Simulation summary

With ωB97M-V/SMD//B3LYP-D4 with 12 explicit outer waters, we obtain for [Ce(C5H7O2)(OH)(H2O)6]²⁺(aq) (tricapped trigonal prismatic, singlet, ligand bound by 2 carbonyl O; ligand, in any protonation state: acetylacetonate) a net intrinsic atomic orbital charge of the outer-sphere water molecules of 0.38 e.
With r2SCAN+rVV10, we obtain for the band of the skeletal bend at CH bonded to two C and Ru (mixed with the bend of CH bonded to two C and Ru; skeletal bend at Ru bonded to five C and four W; the higher in wavenumber of 2 such; 2 modes per cell) at the reacting site after the step RuCp2 → Ru(C5H5)* + C5H5* on adsorbate-free W(110) (1.1 nm² cell) (remark: such values missed their lab check in r2SCAN+rVV10; the product may have lower forms) an intensity-weighted centroid of the harmonic frequencies of 839 cm^-1.
Calculations on an interstitial O atom near the interface of Al2SiO5 with GaN(0001) (0.0 Å into the amorphous Al2SiO5 from interface 2, the N face, (000-1), of GaN against Al2SiO5, bonded to 1 Al + 3 Ga at charge +2, bonded to 1 Ga + 2 Si at charge -2) with HSE06 (remark: one site in one model; its depth differs with its charge; this method missed its lab check) yield a one third of the trace of the 14N hyperfine tensor A, atom with the most spin, charge state +1 of 39.4 MHz.
With HSE06, we obtain for a pair made of a Si atom occupying a Ge lattice site and an Y atom occupying a Ge lattice site in α-quartz GeO2 (charge 0, spin 1/2, about C1 symmetry, nucleus: Y with 6 O at 2.04 to 3.06 Å, part of the defect, 2.48 Å from the atom with the most spin) (remark: a lower, rearranged state exists; the isotropic part lacks core polarization) an yttrium-89 principal hyperfine coupling closest to zero of 4.80 MHz, a ⁸⁹Y HFC principal value (middle in magnitude) of 4.84 MHz and a ⁸⁹Y HFC principal value (largest in magnitude) of 4.99 MHz.
Calculations on H interstitial in amorphous In-Ga-Zn-O (In:Ga:Zn = 2:1:3) (162-atom sample no. 5, Fermi level at the conduction band minimum, against ½H2) with HISS (remark: a learned potential made the glass; the activation energy is too high, to judge by measurements) yield an E_form,min + E_mig (long-range), charge +1 of 0.57 eV.
With PBEsol on HSE06 geometries, we obtain for a pair made of a Sc atom occupying a Hf lattice site and an O vacancy in HfO2 (space group Pca21) (charge +2, spin 1/2, on the O site with 3 Hf at a mean 2.10 Å, about C1 symmetry, nucleus: Hf with 7 O at 2.09 to 2.20 Å, 2.15 Å from the atom with the most spin) (remark: the electron may be partly the host's own; the isotropic part lacks core polarization) a Hf-177 isotropic HFCC of -14.4 MHz and a ¹⁷⁷Hf anisotropic hyperfine parameter b (A∥ = a + 2b) of -0.51 MHz.
Calculations on a Ru atom occupying an Al lattice site in wurtzite AlN (space group P63mc) (charge -2, spin 3/2, about C3v symmetry, nucleus: Al with 4 N at 1.88 to 1.89 Å, 5.23 Å from the atom with the most spin) with r2SCAN on HSE06 geometries yield a ²⁷Al quadrupolar coupling constant of -0.18 MHz and a net spin within the atom's Voronoi cell of 0.002 electrons.
With HSE06, we obtain for a pair made of a Cl atom occupying a C lattice site and a F interstitial defect in 4H-SiC (on the hexagonal site of C, net spin 1 μB at charge +1 and 0 μB at charge 0) (remark: such values missed their lab check) a reorganisation energy λ for q = +1, starting at the q = 0 equilibrium geometry of 0.42 eV, a Huang–Rhys factor in charge state +1, starting from the geometry of charge state 0 of 7.1, a ħΩ (charge +1, +1/0 configuration coordinate) of 52 meV, a reorganisation energy λ for q = 0, starting at the q = +1 equilibrium geometry of 0.27 eV, a Huang–Rhys factor in charge state 0, starting from the geometry of charge state +1 of 4.4 and a ħΩ (charge 0, +1/0 configuration coordinate) of 50 meV.
With TASK, we obtain for F added to a regular Si-Si bond near the interface of SiO2 on unstrained Si0.5Ge0.5(001) (0.7 Å into the Si0.5Ge0.5 from interface 2) (remark: one site in one model; a metastable level in HSE06; the passivant doesn't stay bonded at the defect; the same calculation in HSE06 missed its lab check) a defect transition level (0/-1) above EV of Si0.5Ge0.5 of 0.18 eV.
Calculations on Al(CH3)2Cl* → Al(CH3)2* + Cl* on Al/Rh-terminated RhAl(110) with 5.9 Cl/nm² preadsorbed (1.01 nm² cell) with harmonic transition-state theory on optB88-vdW//rev-vdW-DF2 (remark: the same calculation in rev-vdW-DF2 missed its lab check on clean surfaces' barriers; the layer rearranges into a higher form than its reference, and a lower one may exist; an adsorbed state may be short-lived; only an estimate, as no saddle converged; may be too fast, as any rise to the separated fragments isn't counted) yield a log10(kf/s⁻¹) at 200 °C of 6.7, a log10(kf/s⁻¹) at 300 °C of 7.9 and a log10(kf/s⁻¹) at 400 °C of 8.8.
With HSE06, we obtain for an O atom (bonded to 3 Hf at 2.01 to 2.21 Å; 2.9 Å from the defect's centre; 2.9 Å into the amorphous HfO2 from the SiO2/HfO2 interface nearest the channel's upper face) at an O vacancy (charge 0; 3.5 Å into the amorphous HfO2 from the SiO2/HfO2 interface nearest the channel's upper face) in a stack of HfO2/SiO2 (IL)/Si(110) (remark: one small model of the interface) an oxygen partial atomic charge (IAO scheme, ground state) of -0.78 e.
With PBEsol, we obtain for the band of the rock of GeH3 bonded to Ge (2 modes per cell) at the reacting site after the step Ge2H6(g) → Ge2H5* + H* (at the two atoms of one dimer (bare Si and bare Si)) on otherwise hydrogen-saturated 2×1 silicon (001) surface (2.4 nm² cell) (remark: not checked against measurements; the product may have lower forms) a surface-normal component of the infrared intensity per cell of 7.3 km/mol.
Calculations on a Zn atom (bonded to 5 O; 3.43 Å from the defect) at interstitial H (charge -1; as a hydroxyl; nearest metals Zn at 2.4 Å, Zn at 2.6 Å, Zn at 2.7 Å, Zn at 2.9 Å and Zn at 3.0 Å) in a-In-Zn-O (cation ratio In:Zn = 1:5) with r2SCAN (remark: not checked against measurements; a learned potential made the glass; it may ionize in a larger cell; metals trap two of the electrons, and in HSE06 such forms are almost never as stable as charge +1; without the cell's charged background, about 0.2 eV higher per unit of positive charge; with the core hole its sign may differ) yield a Zn 1s XPS binding energy shift (initial-state approximation) referenced to the mean of all Zn sites in the defect-free film of -0.43 eV and an initial-state Zn 1s core-level binding energy shift relative to the same atom in the defect-free structure of 0.07 eV.
Calculations on an Os atom occupying a Cu lattice site in CuAl2 (space group I4/mcm) (rich limits set by the pure elements or spontaneous vacancies, ignoring other compounds) with r2SCAN (remark: not checked against measurements) yield an Os impurity formation energy in the Cu-rich limit, referenced to bulk Os of -0.49 eV and an Os impurity formation energy in the Al-rich limit, referenced to bulk Os of -0.97 eV.
Calculations on an ordered monolayer of the alkyne C14H26 (R-C≡CH → RCC* + ½ H2, R = dodecyl) on bare Ni(111) with optB88-vdW on rev-vdW-DF2 geometries (remark: not checked against measurements; a small difference, which magnifies errors) yield a grafting energy per additional molecule between grafting densities of 3.85 and 4.81 nm⁻² (negative = favourable) of -2.7 eV and a grafting energy per additional molecule between grafting densities of 4.81 and 5.50 nm⁻² (negative = favourable) of -3.2 eV.
With harmonic transition-state theory on optB88-vdW//rev-vdW-DF2, we obtain for the reaction CH3CH2CHC* → CH3CHCHC* + H* on Si-terminated hexagonal MoSi2(10-11) (remark: the same calculation in rev-vdW-DF2 missed its lab check on barriers) a log10(kf/s⁻¹) at 200 °C of 0.7, a log10(kf/s⁻¹) at 300 °C of 2.9, a log10(kf/s⁻¹) at 400 °C of 4.4 and a lg(k_rev/s⁻¹) at 300 °C, site-normalised, unit coverages of 4.5.
Calculations on Ba on Cd's site in wurtzite CdS (space group P63mc) with r2SCAN+rVV10 yield a Bader charge of the Ba atom in charge state 0 of 1.47 e.
With r2SCAN, we obtain for an O atom (bonded to 2 In and 1 Zn; 3.13 Å from the defect) at an O vacancy (charge 0; the missing O was bonded to 2 In and 2 Ga; nearest metals In at 1.9 Å, Ga at 2.1 Å, Ga at 2.2 Å, In at 2.4 Å and Zn at 2.9 Å) in amorphous oxide with a metal composition of In:Ga:Zn = 2:1:2 (remark: such values missed their lab check; a learned potential made the glass; it may ionize in a larger cell) a ¹⁷O NMR quadrupolar coupling parameter C_Q of -4.57 MHz and an EFG tensor asymmetry of 0.68.
With PBEsol, we obtain for the band of the bend of GaH bonded to three N (mixed with the antisymmetric Ga-N stretch of NH bonded to three Ga; skeletal bend at NH bonded to three Ga; one mode per cell) at the reacting site before the step H* + H* → H2(g) (at two bonded surface atoms (Ga-H and N-H)) on otherwise clean GaN(10-10) (1.3 nm² cell) a ν̃_harm of 615 cm^-1.
With PBEsol ΔSCF on HSE06 geometries, we obtain for a Hf atom (bonded to 5 O at 1.94 to 2.35 Å; 1.9 Å from the defect's centre; 1.3 Å into the monoclinic HfO2 from the interface) at an O vacancy (charge -1; spin moment 1 μB; 2.5 Å into the monoclinic HfO2 from the interface) in a stack of interface model of monoclinic HfO2(001) on a-SiO2 (remark: atoms' shifts narrowly missed their lab check; one small model of the interface; the frozen core made Hf's shifts 21% too large in test molecules) an initial-state Hf 4f binding energy shift relative to the same atom in the defect-free structure of -0.74 eV and a screening part of the defect-induced Hf 4f core-level shift (same atom, with vs. without the defect) of -0.74 eV.
Calculations on a Mn atom occupying a B lattice site in cubic BN (charge 0, spin 2, about D2d symmetry, nucleus: B with 4 N at 1.50 to 1.58 Å, 2.63 Å from the atom with the most spin, mean of 4 alike) with HSE06 (remark: the ground state is unsure) yield a ¹¹B quadrupolar coupling constant CQ of 0.32 MHz, an asymmetry parameter of the electric-field-gradient (EFG) tensor of 0.56, a net spin within the atom's Voronoi cell of 0.015 electrons, a net s-electron spin within the atom's projector augmented-wave sphere of 0.002 electrons and a p contribution to the site's PAW-sphere spin magnetisation of 0.003 electrons.
With optB88-vdW on rev-vdW-DF2 geometries, we obtain for an ordered monolayer of the phosphonic acid C18H39O3P (R-PO(OH)2 → RPO3* + H2, R = octadecyl) on bare Ru(0001) substrate (4.54 molecules per nm², 2 per cell) (remark: this kind of calculation missed its lab check; such changes were mostly too negative; noisy by about 0.05 eV) a work function shift ΔΦ on coating of -1.15 eV.
With DD-r2SCAN, we obtain for a pair made of an Al atom occupying a Si lattice site and an Al atom occupying a Si lattice site in low quartz (SiO2) (in its lowest form at each charge) (remark: the supercell may bias an open shell's anisotropy; not checked against measurements) a formation energy shift per percent of tensile biaxial (001) strain, q = +1, at EF = EV of -114 meV/%, a strain derivative of the defect formation energy for uniaxial stress along [100] (tensile strain positive), charge state +1, EF at the VBM, minimum over defect orientations of -73 meV/% and a max. dE_f/dε over orientations (uniaxial stress ∥ [100], tensile ε > 0, q = +1, EF = E_VBM) of -1 meV/%.
Calculations on Si on N's site next to Si on N's site in β-Si3N4 (space group P63/m) (charge -1, spin 1/2, on the N site with 3 Si at a mean 1.73 Å and the N site with 3 Si at a mean 1.73 Å, about C1 symmetry, nucleus: Si with 4 N at 1.73 to 1.74 Å, 5.29 Å from the atom with the most spin) with HSE06 (remark: this charge is never the stable one; the isotropic part lacks core polarization) yield a ²⁹Si isotropic hf coupling (Axx + Ayy + Azz)/3 of -32.0 MHz and a b(²⁹Si) (A∥ = a + 2b) of -1.72 MHz.